Simulation summary

B2GP-PLYP-D3(BJ)//ωB97X-D3(BJ) predicts that gaseous Zr(NH2)2 (name: diamidozirconium) (remark: not checked against measurements; a ground state's spin is unsure) has an adiabatic ionization energy of 5.92 eV.
DD-PBE0 on HSE06 geometries gives Ge on Si's site in beta-Si3N4 [P63/m] (charge -1, spin 1/2, about Cs symmetry, nucleus: N with 3 Si at 1.74 Å, 3.0 Å from the atom with the most spin) (remark: this charge is never the stable one) an isotropic ¹⁴N hyperfine coupling a of 4.28 MHz, an axial ¹⁴N hyperfine coupling b (A∥ = a + 2b) of 0.89 MHz, a quadrupole coupling eQVzz/h of ¹⁴N of -2.32 MHz and a net spin on the atom (in its Voronoi cell) of 0.036 electrons.
HSE06 on r²SCAN geometries predicts that a Zn atom (neighbours O at 1.90, 1.94, 1.99 and 2.03 Å; nearest metal Ga at 3.04 Å; 2.77 Å from the defect) at interstitial H (charge 0; as H on metal; nearest metals Zn at 1.7 Å, Zn at 2.8 Å, Ga at 3.2 Å, Ga at 3.3 Å and Ga at 3.4 Å) in gallium zinc oxide (amorphous, 2 Ga per 1 Zn) (remark: a learned potential made the glass; this form is never the stable one in HSE06) has a net s spin on the atom (in its PAW sphere) of -0.003 electrons, a net p spin on the atom (in its PAW sphere) of -0.003 electrons and a net d spin on the atom (in its PAW sphere) of 0.002 electrons.
r²SCAN with HSE06 band edges predicts that a Gd atom occupying an Al lattice site in CuAu-ordered GaAlAs2 [No. 115] (an ordered alloy, in the growth that favours it most, with chemical potentials relative to the elements of -2.7 eV for Gd and -0.34 eV for Al) (remark: the guest's 4f shell is frozen; not checked against measurements) has a formation energy with Fermi level at valence band top (charge +2) of 3.06 eV, a formation energy with Fermi level at valence band top (charge 0) of 2.35 eV, a formation energy with Fermi level at valence band top (charge -2) of 6.98 eV and a formation energy with Fermi level in mid gap of 2.35 eV.
DFT-LDA predicts that HfO2, polar orthorhombic phase (Pca21) ((011) film at +1% biaxial strain, single domain, axis 1 the long one and 3 along the polarization as counted from fluorite) (remark: not checked against measurements) has an elastic constant C44 of 96 GPa, an elastic constant C55 of 96 GPa and an elastic constant C66 of 139 GPa.
HSE06 on r²SCAN geometries predicts that an O atom (bonded to 1 Ga and 3 Zn at 1.83 to 2.15 Å) in low-density a-InGaZnO4 (ρ = 5.24 g/cm³) (defect-free, quenched sample 4) (remark: such values missed their lab check; a learned potential made the glass) has a quadrupole coupling C_Q of ¹⁷O of 3.44 MHz.
hybrid DFT (HSE06) predicts that SH substituting for N in freestanding monolayer h-BN (remark: such values missed their lab check) has a transition level above valence band (+1/0) of -0.31 eV, a transition level relative to the vacuum level (+1/0) of -6.88 eV, a transition level above valence band (0/-1) of 5.97 eV and a transition level relative to the vacuum level (0/-1) of -0.60 eV.
DFT (r2SCAN) gives interstitial H (charge -1) in indium zinc oxide (amorphous, 1 In per 5 Zn) (remark: not checked against measurements; a learned potential made the glass; without the cell's charged background, about 0.2 eV higher per unit of positive charge; with the core hole its sign may differ; most sites probably have a lower form) an initial-state O 1s binding-energy shift (averaged over the O within 4 Å of the defect, relative to the same atoms without it, mean over 8 sites) of -0.10 eV, an initial-state O 1s binding-energy shift (averaged over the O within 4 Å of the defect, relative to the same atoms without it, lowest of 8 sites) of -0.24 eV and an initial-state O 1s binding-energy shift (averaged over the O within 4 Å of the defect, relative to the same atoms without it, highest of 8 sites) of 0.04 eV.
RPBE on rescaled r²SCAN geometries gives a free-standing 3.03 nm thick (110) film of Al3Sc [Pm-3m] (21 atomic layers, both faces Al-terminated, 300 K, current along [1-10]) (remark: not checked against measurements) a ballistic conductance per width (Fermi level shifted by -0.2 eV) of 16.8 G₀/nm, a ballistic conductance per width (Fermi level shifted by -0.1 eV) of 17.7 G₀/nm, a ballistic conductance per width (Fermi level shifted by +0.1 eV) of 17.9 G₀/nm and a ballistic conductance per width (Fermi level shifted by +0.2 eV) of 16.1 G₀/nm.
ωB97M-V/SMD//B3LYP-D4 with no outer waters gives aqueous [Ru(C3H4N2)(OH)(H2O)4]⁺ (octahedral, singlet, ligand bound by 1 ring N, protonated at ring N; ligand, in any protonation state: imidazole) a Wiberg bond order from Ru to the ligand's ring N of 0.47, a Wiberg bond order from Ru to hydroxide of 0.46, a lowest Wiberg bond order from Ru to water of 0.22 and a highest Wiberg bond order from Ru to water of 0.28.
r²SCAN-D4//ωB97X-D3(BJ) predicts that an intermediate of the gas-phase ligand exchange Ir(EtCp)(chd) + AlH3 → IrH(chd) + AlH2(EtCp) (singlet, with both the old and the new bonds; chd: 1,3-cyclohexadiene) (remark: not checked against measurements) has an enthalpy at 298 K relative to the separated reactants of -110.6 kJ/mol.
scalar-relativistic LDA gives the Co + Ta system (two neutral atoms in free space) (lowest electronic state found, head-on collision, by centre-of-mass energy) (remark: not checked against measurements; lacks spin-orbit coupling, which matters here) a distance of closest approach (at 1 eV) of 1.507 Å, a distance of closest approach (at 3 eV) of 1.467 Å, a distance of closest approach (at 10 eV) of 1.374 Å, a distance of closest approach (at 30 eV) of 1.234 Å and a distance of closest approach (at 100 eV) of 1.034 Å.